Simulation summary

Task: estimate the RPBE on rescaled PBEsol geometries result for the gold impurity atom on the (111) facet of Ni (Fm$\bar{3}$m) (Au adatom attached to the close-packed B-type step (triangular microfacet) of unreconstructed vicinal (332), terrace width 11.3 Å, one Au per 7.3 Å of step).
Answer: magnetic moment on the Au atom 0.0 μ_B